Calculated properties

- CuAuLa2 in P4/mmm: PET-OMat-S (machine-learned potential) bulk modulus 58 GPa
- Pb3Si in Pmma: DFT-HSE06 bulk modulus 36 GPa
- MoVNb2 in Fm-3m: SevenNet-0 (machine-learned potential) bulk modulus 203 GPa
- In4NP2Bi in P3m1: DFT-HSE06 bulk modulus 63 GPa
- Cd6Te5Se in Cm: DFT-PBEsol bulk modulus 42 GPa
- Ti2MgSrO6 in Fm-3m: rigid-ion Morse (force field) bulk modulus 171 GPa
- Nb2TaMoC2 in P3m1: PET-OMAD-S (machine-learned potential) bulk modulus 219 GPa
- InAlAc2Te4 in Pm: PET-OMat-S (machine-learned potential) bulk modulus 41 GPa
- In4BAs4Sb in R3m: SevenNet-0 (machine-learned potential) bulk modulus 46 GPa
- NiMoHf2 in P4/mmm: MACE-MPA-0 (machine-learned potential) bulk modulus 136 GPa
- CuBeAs in R-3m: DFT-PBEsol bulk modulus 107 GPa
- Au3BiSe4 in I-42m: DFT-PBEsol bulk modulus 66 GPa
- Sr4CdCuP2As2 in Pm: SevenNet-l3i5 (machine-learned potential) bulk modulus 37 GPa
- Ga2BeSiN4 in I-42m: PET-OMAD-S (machine-learned potential) bulk modulus 200 GPa
- TiAgGa2 in P4/mmm: DFT-PBEsol bulk modulus 121 GPa
- Al7Ru in P4/mmm: PET-OMat-S (machine-learned potential) bulk modulus 102 GPa
- TiCu3 in Fm-3m: PET-OMat-S (machine-learned potential) bulk modulus 138 GPa
- ZrNb3C4 in I4/mmm: DFT-PBEsol bulk modulus 299 GPa
- AuIrY2C in P4/mmm: PET-OMat-S (machine-learned potential) bulk modulus 117 GPa
- PbFr2Cl4 in I4/mmm: DFT-PBEsol bulk modulus 19 GPa
- Bi3Ba6IBr2 in C2/m: SevenNet-l3i5 (machine-learned potential) bulk modulus 22 GPa
- Al6P3As2Sb in P3m1: PET-MAD-S 1.6 (machine-learned potential) bulk modulus 71 GPa
- InAsO4 in I-4: MACE-MPA-0 (machine-learned potential) bulk modulus 23 GPa
- Sb4Se3 in R-3m: optPBE-vdW bulk modulus 32 GPa